Simulation summary

When FeCl2F (No. 70) is calculated with r²SCAN+U, the mass per unit volume is 2.74 g/cm3 and the energy relative to competing phases is 50 meV per atom.